monoclinic strontium silver gallium fluoride SrAg2GaF8 [P2/m, monoclinic] by HSE06 hybrid DFT -> largest sphere-integrated Ag moment magnitude 0.33 Bohr magnetons, largest sphere-integrated F moment magnitude 0.12 Bohr magnetons
cubic intermetallic ZrIn3 [Pm-3m, cubic] by r2SCAN meta-GGA -> first-neighbor distance r(Zr–In) 3.16 Å
Zr8Al2C3N3 [P-3m1] by r2SCAN meta-GGA -> imaginary part of the interband dielectric function at 0.5 eV 52, imaginary part of the interband dielectric function at 0.75 eV 46, imaginary part of the interband dielectric function at 1 eV 33, imaginary part of the interband dielectric function at 1.25 eV 23, imaginary part of the interband dielectric function at 1.5 eV 22, imaginary part of the interband dielectric function at 2 eV 24
monoclinic cesium iron titanium selenide CsFeTiSe3 [P21/m, monoclinic] by HSE06 hybrid DFT -> computed electronic band gap 0.96 eV
LaPtAuCd2 [I4mm] by r2SCAN meta-GGA -> average QTAIM atomic volume of La 22.3 Å3, average QTAIM atomic volume of Pt 25.5 Å3, average QTAIM atomic volume of Au 26.6 Å3, average QTAIM atomic volume of Cd 19.6 Å3
tetragonal intermetallic Ba2CaPt4Sn3 [P-4m2, tetragonal] by r2SCAN meta-GGA -> real part of the dielectric constant at a wavelength of 633 nm -6.0, dielectric loss factor ε″ at 633 nm wavelength 12
Rh2Al5 [P63/mmc] by r2SCAN meta-GGA -> volume-normalized absorption cross section of a small nanosphere in water (400–700 nm) 12 μm²/μm³, volume-normalized absorption cross section of a small nanosphere in water (700–1350 nm) 4.9 μm²/μm³
hexagonal barium scandium aluminum oxide Ba7Sc6Al2O19 [P63/mmc, hexagonal] by HSE06 hybrid DFT -> computed electronic band gap 3.82 eV